Calculated properties

Q: What does PBEsol give for substitutional S on the N site (S_N) (next to 3 Hf and 3 Ti) in HfZr₂Ti₂N₅ [R3m] (20% S-doped)?
A: The density of states within about 0.4 eV of the Fermi level is 0.443 states/eV per atom.

Q: What does HSE06@PBE give for ordered Sn₀.₇₅Ge₀.₂₅O₂ [Cmmm]?
A: The calculated widest gap near the Fermi level is 2.303 eV and the calculated gap between filled and empty levels is 2.303 eV.